First-principles data

amorphous SiO$_{2}$ with 4.1×10¹⁴ OH/cm², MoO2Cl2 adsorbed on a full inhibitor layer of CF3COOH (bound by CF3COOH + OH* → C2O2F3* + H2O; 3.4 per nm²), less one molecule per cell,, slab cell with a surface area of 1.45 nm² | transition-state theory on HSE06-D3(BJ)//r2SCAN+rVV10 (remark: not checked against measurements; one patch of a glass that a learned potential made; the slab has a lower form; with estimated vibrations) | Arrhenius activation energy for molecular desorption (400 °C): 0.62 eV | log10 of the rate constant for non-dissociative desorption in s⁻¹ at 250 °C: 10.4 | log10 of the rate constant for non-dissociative desorption in s⁻¹ at 400 °C: 11.8 | log10 of the rate constant for non-dissociative desorption in s⁻¹ at 550 °C: 12.6
amorphous Si3N4 with 4.3 NH2 and 4.3 NH per nm², carrying the product of Ru(chd)(CO)3 → Ru(chd)(CO)2* + CO, H2 adsorbed, slab cell with a surface area of 1.16 nm² | transition-state theory on rev-vdW-DF2//r2SCAN+rVV10 (remark: not checked against measurements; one patch of a glass that a learned potential made; the slab has a lower form) | Arrhenius activation energy for molecular desorption (250 °C): 0.09 eV | log10 of the rate constant for non-dissociative desorption in s⁻¹ at 150 °C: 12.1 | log10 of the rate constant for non-dissociative desorption in s⁻¹ at 250 °C: 12.3 | log10 of the rate constant for non-dissociative desorption in s⁻¹ at 350 °C: 12.4 | log10 of the rate constant for non-dissociative desorption in s⁻¹ at 450 °C: 12.5